We ran HLE16 on LiScRhSb (space group No. 216) and found that its effective mass of electrons is 0.51 m0.